Calculated properties

TiW5Al2 (space group P-4m2)
functional: SevenNet-l3i5 (machine-learned potential)
bulk elastic modulus: 214 GPa

trigonal In<sub>6</sub>NP<sub>4</sub>As (space group P3m1, No. 156)
functional: SevenNet-l3i5 (machine-learned potential)
bulk elastic modulus: 62 GPa